## PtSeTe on HfSe2
r2SCAN+rVV10 with HSE06 band edges results
remark: unreliable, as it has next to no gap
electron barrier from the lower sheet into the upper: 0.930 eV

## Y4GeN3 in No. 194
r2SCAN meta-GGA results
density: 5.78 g/cm³
energy above competing phases: 75 meV/atom
cohesive energy: 5.98 eV/atom
states at Fermi level: 0.14 per eV per atom

## film of HfN (100) on RuGa2 (010)
r2SCAN+rVV10 results
shortest distance across: 2.12 Å
interface dipole: -2.71 eV

## film of Cu (100) on Ba3Nb2O8 (01-12), coincidence cell 3
r2SCAN+rVV10 results
remark: this method failed a lab check: work of separation
work of separation: 0.723 J/m²

## film of TaMoN (001) on V (100), coincidence cell 3
r2SCAN+rVV10 results
work of separation: 2.60 J/m²
shortest distance across: 2.08 Å
contact potential: -1.21 eV

## film of LaPt2 (111) on rhombohedral Al2O3 (0001)
r2SCAN+rVV10 results
shortest distance across: 2.46 Å
interface dipole: 0.952 eV

## film of NiSi2 (111) on TbPO4 (110)
r2SCAN+rVV10 results
remark: this method failed a lab check: work of separation
work of separation: 0.635 J/m²

## film of K3AuO (110) on Sb2Te3 (0001)
r2SCAN+rVV10 results
work of separation: 0.326 J/m²
shortest distance across: 3.36 Å
interface dipole: -2.40 eV

## CaPtGa in No. 198
r2SCAN meta-GGA results
formation energy: -0.9 eV/atom

## film of Hf2Si (001) on GaP (110)
r2SCAN+rVV10 results
shortest distance across: 2.50 Å
interface dipole: -0.398 eV

## SrZn2P2 (0001) with a Pt (111) overlayer
r2SCAN+rVV10 with HSE06 band edges results
remark: this method failed a lab check: a barrier's change between two metals on one substrate
electron barrier: 0.687 eV
hole barrier: 0.758 eV

## film of ZrRu (110) on monoclinic MoTe2 (001)
r2SCAN+rVV10 results
work of separation: 1.82 J/m²
shortest distance across: 2.55 Å
contact potential: -0.437 eV